Rb₃VO(CO₃)(O₂)₂ (space group No. 8) / HSE06 hybrid DFT / computed minimum direct band gap: 4.23 eV